Calculated properties

compound & symmetry & theory & result \\
\hline
Y4HfN5 & I4, #79 & DFT (r2SCAN) & mean Bader basin volume (Y) 12.8 Å³; mean Bader basin volume (Hf) 11.7 Å³; mean Bader basin volume (N) 15.2 Å³ \\
Sr2PtO4 & Cmce, #64 & DFT (r2SCAN) & mean Bader basin volume (Sr) 16.5 Å³; mean Bader basin volume (Pt) 12.3 Å³; mean Bader basin volume (O) 13.3 Å³ \\
MnGaTaO6 & P42nm & r2SCAN+U & distance to the next valence band of its spin 0.35 eV \\
Fe2V(PO4)3 & C2/c, #15 & hybrid DFT (HSE06) & calculated band gap 3.42 eV \\
Sr5CaAu6 & Immm, #71 & DFT (r2SCAN) & colour CIELAB (L*) 71; colour CIELAB (a*) 12; colour CIELAB (b*) 26; colour CIELAB (C*) 29 \\
Fe6GeSi & P4/mmm, #123 & DFT (r2SCAN) & nearest neighbours (Fe–Fe) 2.45 Å; nearest neighbours (Fe–Si) 2.45 Å; nearest neighbours (Fe–Ge) 2.50 Å \\
K3Ba2WO6 & P-1 & r2SCAN+U & effective density of valence states at 300 K 9.8e+20 per cm³; distance to the next valence band of its spin 2.16 eV; distance to the valence top of the other spin 2.19 eV \\
Sr2CdZnO2Se2 & P3m1, #156 & DFT (r2SCAN) & nearest neighbours (Zn–O) 1.88 Å; nearest neighbours (Cd–O) 2.13 Å; nearest neighbours (Sr–O) 2.45 Å; nearest neighbours (Zn–Se) 2.52 Å; nearest neighbours (Cd–Se) 2.64 Å \\
TaAu5 & C2/m, #12 & DFT (r2SCAN) & states at Fermi level with spin-orbit coupling 0.42 per eV per atom \\
C10H12La2O16 & P21/c & r2SCAN+rVV10 & volume 9.9 Å³ per atom \\
Ti2PdPt9 & P4/mmm, #123 & DFT (r2SCAN) & unscreened plasma energy of free electrons 4.35 eV; least unscreened plasma energy over polarisations 3.13 eV; plasmonic quality −ε1/ε2 at 633 nm 0.08; sunlight absorbed by an opaque piece 33 %; daylight through a 10 nm film 11 %; width of hyperbolic range 0.00 eV \\
C6H16Cu2F4N2O6P2 & P21/c & r2SCAN+rVV10 & quadrupole coupling size (Cu) 80.8 MHz; highest NQR line (Cu) 40.4 MHz; field gradient Vzz (P) 7.20 ×10²¹ V/m²; field gradient's asymmetry (P) 0.13 \\
OsOCl4 & P2_1/c, #14 & r2SCAN+rVV10 & energy of formation -0.70 eV per atom \\
Ce2Te7O17Cl2 & P2/c, #13 & r2SCAN + SOC & r2SCAN gap with the coupling 1.41 eV \\
MnTaTe4 & P-3m1, #164 & r2SCAN+rVV10 & states at the Fermi level 0.47 per eV per atom \\
MnFe & C2/m, #12 & DFT (r2SCAN) & net moment 0.00 μB per atom \\
Ag2NiF8 & P2_1/c, #14 & r2SCAN+U & elastic constant (C44) 19.2 GPa; elastic constant (C55) 43.6 GPa; elastic constant (C66) 7.2 GPa; elastic constant (C15) 0.9 GPa; elastic constant (C25) -0.5 GPa; elastic constant (C35) 17.2 GPa \\
AgHgRhF6 & P-31c, #163 & DFT (r2SCAN) & electron mass (in the ab plane) 0.70 m_e; electron mass (along c) 0.71 m_e \\
Sr2Sc2Ge2O & I4/mmm, #139 & DFT (r2SCAN) & electrons per atom (filled shells, Sc 3d) 1.6; band centre from the Fermi level (filled shells, Sc 3d) -2.89 eV; electrons per atom (filled shells, Ge 4s) 1.6; band centre from the Fermi level (filled shells, Ge 4s) -8.19 eV; electrons per atom (filled shells, Ge 4p) 3.9; band centre from the Fermi level (filled shells, Ge 4p) -1.81 eV \\
Y3PtIn3Sn2 & P-62m & DFT (r2SCAN) & field gradient Vzz (Sn) -17.6 ×10²¹ V/m²; field gradient's asymmetry (Sn) 0.00 \\
RbCdIn2Br5 & I4/mcm, #140 & r2SCAN+rVV10 & electrons per atom (filled shells, In 5p) 0.9; electrons per atom (filled shells, Br 4p) 5.5; band centre from the valence band top (filled shells, Br 4p) -2.68 eV \\
Mn3Sn(PO4)6 & P1 & r2SCAN+U & field gradient Vzz (Sn) 1.33 ×10²¹ V/m²; field gradient's asymmetry (Sn) 0.97 \\
Zn2InTaN4 & Pmn2_1, #31 & DFT (r2SCAN) & field gradient Vzz (Zn) 0.73 ×10²¹ V/m²; field gradient's asymmetry (Zn) 0.99; quadrupole coupling size (Zn) 2.15 MHz; highest NQR line (Zn) 0.570 MHz; field gradient Vzz (In) -4.86 ×10²¹ V/m²; field gradient's asymmetry (In) 0.43 \\
Sr2Pt3AuSn4 & P-4m2, #115 & DFT (r2SCAN) & plasma frequency 4.60 eV; rms Fermi velocity 6.89 ×10⁵ m/s; resistivity times mean free path 16.8 ×10⁻¹⁶ Ω m²; lowest plasma frequency 3.19 eV; highest plasma frequency 5.16 eV; resistivity times mean free path along best axis 12.9 ×10⁻¹⁶ Ω m² \\
Y6N5 & C2/m, #12 & DFT (r2SCAN) & colour CIELAB (L*) 52; colour CIELAB (a*) 1; colour CIELAB (b*) -6; colour CIELAB (C*) 6 \\
MgPd6Pt5 & Cmmm, #65 & DFT (r2SCAN) & width of hyperbolic range 0.00 eV; mean interband ε2 from 800 to 2500 nm 66 \\
AlNbVO6 & P4_2nm, #102 & r2SCAN+U & mean Bader charge (Al) 2.60 e; mean Bader charge (Nb) 2.92 e; mean Bader charge (V) 2.25 e; mean Bader charge (O) -1.30 e \\
Cu3Au4 & C2/m, #12 & DFT (r2SCAN) & electrons per atom (filled shells, Cu 3d) 9.8; band centre from the Fermi level (filled shells, Cu 3d) -2.45 eV; electrons per atom (filled shells, Au 5d) 9.8; band centre from the Fermi level (filled shells, Au 5d) -4.69 eV \\
Ba2ZnAs2 & Ibam, #72 & r2SCAN+rVV10 & electrons per atom (filled shells, Ba 5p) 6.0; band centre from the valence band top (filled shells, Ba 5p) -13.36 eV; electrons per atom (filled shells, Zn 3d) 10; band centre from the valence band top (filled shells, Zn 3d) -6.98 eV; electrons per atom (filled shells, As 4s) 1.8; band centre from the valence band top (filled shells, As 4s) -9.80 eV \\
AgP3Se6 & C2, #5 & hybrid DFT (HSE06) & calculated band gap 1.43 eV \\
Fe3Ta2S8 & Pbam & DFT (r2SCAN) & mean Bader basin volume (Fe) 11.1 Å³; mean Bader basin volume (Ta) 12.0 Å³; mean Bader basin volume (S) 24.1 Å³ \\
Hf3Al & P6_3/mmc, #194 & DFT (r2SCAN) & unscreened plasma energy of free electrons 2.34 eV; least unscreened plasma energy over polarisations 1.89 eV; lowest plasmon 17.17 eV; sunlight absorbed by an opaque piece 42 %; daylight through a 10 nm film 24 %; width of hyperbolic range 0.00 eV \\